{"formula": "TiPt2Al", "sg": "P4/mmm", "case": "neutral Ti vacancy defect, relative to the pure elements, supercell of 32 atoms", "xc": "optB88-vdW", "remark": "doubtful: it includes the strain energy of another functional's geometry", "formation enthalpy [eV]": 2.01}
{"formula": "Rh2PtSn", "sg": "P4/mmm", "case": "neutral Sn vacancy defect, relative to the pure elements, supercell of 32 atoms", "xc": "AM05", "remark": "doubtful: it includes the strain energy of another functional's geometry", "formation enthalpy [eV]": 4.25}
{"formula": "RhCoCu2Al6", "sg": "P3m1", "case": "neutral Co-on-Al antisite (next to 6 Al, 4 Cu and 1 Rh), 30-atom cell, from the pure elements", "xc": "HSE", "remark": "doubtful: it includes the strain energy of another functional's geometry", "formation enthalpy [eV]": 0.54}
{"formula": "RhPt", "sg": "P4/nmm", "case": "neutral Rh-on-Pt antisite, 32-atom cell, Rh-rich", "xc": "PET-OMat-S (machine-learned potential)", "formation enthalpy [eV]": -0.03}
{"formula": "CaIrPtSi2", "sg": "P4/nmm", "case": "neutral Ca vacancy defect, relative to the pure elements, supercell of 30 atoms", "xc": "PET-MAD-S 1.6 (machine-learned potential)", "formation enthalpy [eV]": 3.48}
{"formula": "HfFePd6", "sg": "P63/mmc", "case": "neutral Hf vacancy defect, relative to the pure elements, supercell of 32 atoms", "xc": "rev-vdW-DF2", "remark": "doubtful: it includes the strain energy of another functional's geometry", "formation enthalpy [eV]": 4.55}
{"formula": "Zr3AlO", "sg": "Cmcm", "case": "neutral Zr vacancy defect (15-fold site), relative to the pure elements, supercell of 30 atoms", "xc": "PET-MAD-S 1.6 (machine-learned potential)", "formation enthalpy [eV]": 2.44}
{"formula": "Ta2W5MoN8", "sg": "P1", "case": "neutral W vacancy defect (site 2 of 5), relative to the pure elements, supercell of 32 atoms", "xc": "GGA-PBEsol", "formation enthalpy [eV]": -1.50}